Task: estimate the TASK result for tetragonal GeSe (I4/mmm, tetragonal) (remark: doubtful).
Answer: refractive index at 589 nm 5.892
In the lab, GeSe (Pnma) shows a refractive index of 4.25 (at 589 nm).

Q: What does PBEsol give for tetragonal RhMn<sub>4</sub>Nb<sub>5</sub> (P4/mmm, tetragonal) (remark: doubtful: two programs disagree under PBEsol)?
A: The refractive index at 589 nm is 4.663 and the extinction coefficient at 589 nm is 4.718.

Q: What does PBEsol give for tetragonal Al<sub>4</sub>Co<sub>5</sub>Ru (P4/mmm, tetragonal) (under an applied pressure of 5 GPa) (remark: doubtful)?
A: The refractive index at 589 nm is 3.131 and the extinction coefficient at 589 nm is 3.651.

Task: estimate the PBEsol result for orthorhombic AuAg (Pmma, orthorhombic) (remark: doubtful: two programs disagree under PBEsol).
Answer: refractive index at 589 nm 0.826 and refractive index at 193 nm 1.287

Q: What does PBEsol give for bcc Nb ((110) in-plane biaxial strain of -1.6%) (remark: doubtful: two programs disagree under PBEsol)?
A: The refractive index at 589 nm is 2.910.
As measured, unstrained Nb (Im-3m) has a refractive index of 2.92 (at 527.6 nm).

Q: What does LAK give for orthorhombic MgSn<sub>2</sub>O<sub>3</sub> (Pmn2<sub>1</sub>, orthorhombic) ((001) in-plane biaxial strain of +2%) (remark: doubtful)?
A: The refractive index at 589 nm is 2.931.

Task: estimate the PBEsol result for Sc2MnC2 (C2/m).
Answer: refractive index at 589 nm 2.981, refractive index at 193 nm 1.507 and extinction coefficient at 193 nm 1.810

Task: estimate the r2SCAN+rVV10 result for orthorhombic PbGe<sub>2</sub>Si<sub>5</sub> (Pmm2, orthorhombic) (under an applied pressure of 2 GPa) (remark: doubtful: the k-mesh, or the interpolation on it, may be too coarse).
Answer: refractive index at 589 nm 4.686

Task: estimate the WC result for orthorhombic Sb<sub>2</sub>Te<sub>2</sub>Se (Immm, orthorhombic) (remark: doubtful).
Answer: refractive index at 589 nm 3.656

Task: estimate the PBEsol result for tetragonal Rh<sub>3</sub>Mn<sub>2</sub>Mg (P4/mmm, tetragonal) (remark: doubtful: two programs disagree under PBEsol).
Answer: refractive index at 589 nm 3.047

Task: estimate the mTASK result for monoclinic SnTl<sub>2</sub>SeTe (P2<sub>1</sub>/m, monoclinic) (in the K<sub>2</sub>SnSeTe lattice).
Answer: refractive index at 589 nm 3.195, extinction coefficient at 589 nm 0.659, refractive index at 193 nm 1.252 and extinction coefficient at 193 nm 1.989

Task: estimate the PBEsol result for MoAu3 (Pmmn) (remark: doubtful).
Answer: refractive index at 589 nm 3.517, refractive index at 193 nm 1.358 and extinction coefficient at 193 nm 2.197